DFT results

| Crystal | Case | Method | Remark | Stable charge with the Fermi level at the VBM of amorphous InGaZn4O7 [e] | Stable charge with the Fermi level at the CBM of amorphous InGaZn4O7 [e] |
|---|---|---|---|---|---|
| C_O + H near the interface of amorphous Al2O3 on amorphous InGaZn4O7 | 6.6 Å into the amorphous InGaZn4O7 from interface 1 | TASK | one site in one model; shallow levels aren't counted; the passivant doesn't stay bonded at the defect; includes a wider rearrangement of the stack; its depth differs with its charge | 7 | -1 |